Simulation summary

When NaRbSn2I6 (P4/mmm) is calculated with PBEsol, the volume per atom is 46 A^3/atom.
When SnZnO2 (P3m1) is calculated with PBEsol, the density is 6.058 g/cc, the mean nearest-neighbour (NN) spacing is 2.062 angstrom, the cell length a is 3.295 angstrom, the cell length c is 18.90 angstrom and the Sn-site bond length averaged over the 4 nearest neighbours is 2.336 angstrom.
We ran HSE06 on GeSi3O8 (C2) (on the lattice of SnSi3O8) and found that its theoretical Eg^dir is 6.518 eV.
When LiLaTi2O6 (I-42m) (at 1.5 GPa) is calculated with HSE06, the theoretical Eg^dir is 3.550 eV.
When SrCa (P4/mmm) is calculated with r2SCAN, the volume per atom is 50 A^3/atom.
We ran PBEsol on CuAg2TeS3Cl (Cm) and found that its formation energy is -0.2 eV per atom.
When Ba2LiScO4 (P4/mmm) is calculated with PBEsol, the volume per atom is 17 A^3/atom.
When ordered HgSe0.8Te0.2 (I-4m2) (+2% uniaxial strain along [001]) is calculated with MACE-MPA-0 (machine-learned potential), the volume per atom is 32 A^3/atom.
When LuYO3 (P3m1) is calculated with revPBE, the directionally averaged hole effective mass (harmonic mean) is 0.887 m₀.
We ran PBE on TaVS5 (Pm) (at 3 GPa) and found that its theoretical E_gap is 0.0 eV.
We ran r2SCAN on Ta5Pt3Si8 (Pm) (+2.25% biaxial strain in the (001) plane, other dimensions held) and found that its near-Fermi-level density of states (DOS, window half-width ≈ 0.4 eV) is 0.405 states/eV per atom, its elastic strain energy is 17.28 meV/atom and its average in-plane stress (tensile positive) is 7.449 GPa.
When barium indium niobate (Ba2InNbO6) (P4/mmm) is calculated with PBE, the formation energy is -2.5 eV per atom.
We ran PBEsol on L10 CoNi (at 15 GPa) and found that its net magnetization is 1.1 μB per atom. In experiments on CoNi (Fm-3m) at ambient pressure, the saturation moment per atom is 1.2 μB (extrapolated to 0 K and infinite field, magnetic induction).
When ordered Ca0.5Sr0.5O2 (I422) is calculated with vdW-DF2 (remark: without LO-TO splitting), the highest Γ-point phonon frequency is 737 cm⁻¹.
We ran RPBE on Cu2In2SnSb (P-4m2) and found that its volume per atom is 24 A^3/atom.
We ran HSE06@PBE on ordered ZnS0.75Se0.25 (P3m1) and found that its theoretical Eg^dir is 2.746 eV.